First-principles data

HfTi2SiO8 [P2], neutral Ti vacancy (site 2 of 2), 24-atom cell; r2SCAN; total spin moment per cell 4 μB; largest atomic spin magnetic moment 0.771 μB
(010) AuScBaS<sub>3</sub> surface [P2<sub>1</sub>/m, no. 11], t<sub>film</sub> = 3.9 Å; HISS; IP 6.22 eV
(11-20) ZnAgPdCa surface [R3m, no. 160], t<sub>film</sub> = 6.6 Å; r2SCAN; ⟨d<sub>NN</sub>⟩ 2.674 Å; slab thickness between the outermost nuclei 4.516 Å; minimum atomic pair distance r<sub>min</sub> 2.498 Å
Zr<sub>3</sub>N [P-31c, no. 163]; PBEsol; V/N 17.8 Å³/atom
(110) PtRh<sub>8</sub> surface [I4/mmm, no. 139], t<sub>film</sub> = 11.4 Å; TM (remark: doubtful: it includes the strain energy of another functional's geometry); surface energy σ 3.05 J m⁻²
Au<sub>2</sub>AgI<sub>4</sub> [C2, no. 5]; PBEsol; mean density of states in a window of roughly ±0.4 eV centred on E<sub>F</sub> 0.621 states/eV per atom
TiZrAg<sub>2</sub>Y<sub>2</sub>S<sub>8</sub> [C2/m, no. 12]; HSE06; mean bond length at the Zr site for 6-fold coordination 2.569 Å; mean bond length at the Ti site for 6-fold coordination 2.463 Å
Ga<sub>4</sub>Zn<sub>3</sub>PdBa<sub>2</sub> [P-4m2, no. 115], neutral Ga on the Zn site (4-fold site), supercell of 30 atoms; r2SCAN; mean density of states in a window of roughly ±0.4 eV centred on E<sub>F</sub> 0.444 states/eV per atom
(010) PtMo<sub>2</sub>Ti<sub>3</sub> surface [Cmmm, no. 65], t<sub>film</sub> = 19.9 Å; r2SCAN; ⟨d<sub>NN</sub>⟩ 2.675 Å; slab thickness between the outermost nuclei 17.78 Å; minimum atomic pair distance r<sub>min</sub> 2.611 Å
V<sub>2</sub>Ba<sub>4</sub>Se<sub>5</sub>S<sub>3</sub> [P1, no. 1]; PBEsol; V/N 27.9 Å³/atom
PtSeTe [P3m1, no. 156]; PBEsol; mean density of states in a window of roughly ±0.2 eV centred on E<sub>F</sub> 0.344 states/eV per atom; average v<sub>F</sub> 5.346 10⁵ m/s
Ga₂SSeTe [Cc], Br-for-Se substitution, 1 in every 6 substituted; WC; calculated maximum gap around the Fermi energy 1.014 eV; calculated E<sub>gap</sub> (HOMO-LUMO) 0.000 eV